DFT results

crystal, case, method, remark, O 1s XPS binding energy shift (initial-state approximation) referenced to the mean of all O sites in the defect-free film [eV], initial-state O 1s core-level binding energy shift relative to the same atom in the defect-free structure [eV]
amorphous InGaZnO4, "O atom (bonded to 2 Ga and 1 Zn; 3.94 Å from the defect) at interstitial H (charge -1; as a hydroxyl; nearest metals Ga at 2.4 Å, In at 2.5 Å, In at 2.7 Å, In at 2.9 Å and In at 3.1 Å)", r²SCAN, "not checked against measurements; a learned potential made the glass; metals trap two of the electrons, and in HSE06 such forms are almost never as stable as charge +1; includes a lasting rearrangement of the glass; without the cell's charged background, about 0.2 eV higher per unit of positive charge; with the core hole its sign may differ", -0.04, -0.15